[r²SCAN+U] Mo₂O₃ (space group P6₃22, hexagonal): density = 6.78 g/cm³, energy above competing phases = 106 meV/atom
[r²SCAN] SiBAs (space group Imm2, orthorhombic): density = 4.03 g/cm³, energy above competing phases = 153 meV/atom, cohesive energy = 4.57 eV/atom
[r²SCAN+U] FeAlBP₃O₁₂ (space group P-6, hexagonal): density = 3.13 g/cm³, energy above competing phases = 9 meV/atom
[r²SCAN] ScMgB₄ (space group P6/mmm, hexagonal): density = 3.17 g/cm³, energy above competing phases = 7 meV/atom, cohesive energy = 5.61 eV/atom, states at Fermi level = 0.15 per eV per atom